According to HSE06 on r²SCAN geometries, an O atom (neighbours Ga at 1.82 Å (which has 4 O), In at 2.10 Å (4 O), In at 2.14 Å (5 O); 2.39 Å from the defect) at an O vacancy (charge 0; the missing O was bonded to 2 In and 1 Ga; nearest metals Ga at 1.6 Å, In at 1.8 Å, In at 2.5 Å, In at 3.3 Å and In at 3.5 Å) in amorphous indium gallium zinc oxide with an atomic ratio of In:Ga:Zn = 4:1:1 (remark: such values missed their lab check; a learned potential made the glass) has a ¹⁷O NMR quadrupolar coupling parameter C_Q of 5.10 MHz and a η_Q of 0.45.
According to r²SCAN with semicore states, an O atom (bonded to 2 Ga and 1 Zn at 1.84 to 2.02 Å) in amorphous Ga-Zn-O with Ga:Zn = 1:1 (defect-free, melt-quenched sample 5) (remark: such values missed their lab check; a learned potential made the glass) has a ¹⁷O NMR quadrupolar coupling parameter C_Q of 5.42 MHz.
At the r2SCAN level, an O atom (bonded to 3 In and 1 Ga; 3.76 Å from the defect) at an O vacancy (charge +2; the missing O was bonded to 1 In and 2 Ga; nearest metals In at 2.1 Å, Ga at 2.2 Å, Ga at 2.4 Å, Ga at 3.0 Å and Ga at 3.7 Å) in amorphous In-Ga oxide (In:Ga = 1:2) (remark: such values missed their lab check; a learned potential made the glass; includes a lasting rearrangement of the glass) shows a ¹⁷O NMR quadrupolar coupling parameter C_Q of 2.11 MHz and a η_Q of 0.58.
According to HSE06 on r²SCAN geometries, an O atom (bonded to 3 Ga; 1.94 Å from the defect) at an O vacancy with one H 2.9 Å away (charge -1; as H on metal; the missing O was bonded to 3 Ga; the metals nearest to the vacant site are Ga at 1.6 Å, Ga at 1.6 Å, Ga at 2.1 Å, Ga at 3.4 Å and Ga at 3.4 Å) in amorphous Ga-Zn-O with Ga:Zn = 5:1 (remark: such values missed their lab check; a learned potential made the glass; metals trap two of the electrons) has a ¹⁷O NMR quadrupolar coupling parameter C_Q of 4.10 MHz.